Computed values

- AgGaSe2 in P-4m2, +0.8% uniaxial strain along [110]: hybrid DFT (HSE06) calculated band gap Eg 0.9 eV; vs experimental value: unstrained AgGaSe2 (chalcopyrite, I-42d): band gap 1.8 eV (298 K, direct)
- K2Al2Po3Te in Fmm2: DFT (LDA) isotropic aggregate VS 1.602 km s⁻¹, Debye temperature ΘD from the average sound velocity 167.2 K
- RbAcSe2 in P63/mmc, lattice fixed to that of RbAcTe2: r²SCAN+D4 (remark: without LO-TO splitting) maximum zone-center phonon frequency (no LO-TO splitting) 146 cm⁻¹
- PbCd4S3Se2 in C2/m: GW (G0W0@r²SCAN) calculated band gap Eg 1.0 eV
- Li3BiS4 in I-42m: PET-OMAD-S (machine-learned potential) VRH shear modulus G 14.18 GPa, VRH Young's modulus 36.83 GPa, C11 42.92 GPa, C12 25.54 GPa, C13 24.14 GPa, C33 41.64 GPa
- CuNbGe in I4/mmm: DFT (PBEsol) C33 281.1 GPa, C44 84.19 GPa, ρ0λ averaged over transport directions 24.49 10⁻¹⁶ Ω m², ab-plane ρ × λ 21.23 10⁻¹⁶ Ω m², isotropic Poisson ratio (VRH) 0.293, aggregate compressional wave velocity VP 5.851 km s⁻¹
- Mg3WP3 in Cmcm: hybrid DFT (HSE06) D(E) averaged from about 0.4 eV below to about 0.4 eV above EF 0.196 states/eV per atom
- Hf2N in Pnnm: SevenNet-0 (machine-learned potential) volume 15 Å^3/atom
- TaNbWRu3 in Pm: WC D(E) averaged from about 0.2 eV below to about 0.2 eV above EF 0.455 states/eV per atom
- BaAl2ZrO6 in P-3m1: DFT (r2SCAN) mass density 4.919 g/cc, nearest-neighbor distance averaged over all atoms 1.939 Å, unit cell dimension a 3.533 Å, cell parameter along the c axis 11.82 Å
- ordered Cd0.25Hg0.75Te in Amm2: DFT (r2SCAN) lowest zone-center optical phonon frequency (negative if imaginary) 16.34 cm⁻¹
- BaPb3S4 in Cmmm: hybrid DFT (HSE06) calculated direct band gap 1.417 eV
- Ca2LaN2 in C2/m: r²SCAN+SOC D(E) averaged from about 0.4 eV below to about 0.4 eV above EF 0.172 states/eV per atom
- PbMg3SeTe3 in P3m1: DFT (PBEsol) me* 0.68 m₀
- La2PdCuZn4 in Amm2: r²SCAN+SOC formation energy -0.5 eV/atom
- InPO4 in C2221: SevenNet-0+D3(BJ) (machine-learned potential) VRH shear modulus G 9.63 GPa, VRH Young's modulus 23.89 GPa, structural energy difference relative to the I41/amd form 91.63 meV atom⁻¹, isotropic Poisson ratio (VRH) 0.240, aggregate compressional wave velocity VP 2.707 km s⁻¹, isotropic aggregate VS 1.583 km s⁻¹